Simulation summary

Compound	Functional	ω_log [meV]	λ × mean-squared phonon energy [meV²]
MAX-phase Ti2GaN	DFT (PBEsol)	28.5	375